DFT results

With ωB97M-V/SMD//B3LYP-D4 with no outer waters, we obtain for the addition of C6H6O to [WO3(OH)]⁻ in water to give [WO2(C6H5O)(OH)2]⁻ (ligand, in any protonation state: phenolate) (remark: not checked against measurements, and ωB97M-V/SMD's mean absolute error on binding constants is 9.3 log units) a log10 of the equilibrium constant at 25 °C of -4.0 and a standard Gibbs energy of reaction at 25 °C of 22.8 kJ/mol.
With ωB97M-V/SMD//B3LYP-D4 with no outer waters, we obtain for the aqueous equilibrium [ReO3(OH)(H2O)] + C2H5NO2 ⇌ [ReO3(C2H4NO2)(H2O)] + H2O (ligand, in any protonation state: glycinate) (remark: not checked against measurements, and ωB97M-V/SMD's mean absolute error on binding constants is 9.3 log units) a log10 of the equilibrium constant at 25 °C of 3.6 and a standard Gibbs energy of reaction at 25 °C of -20.7 kJ/mol.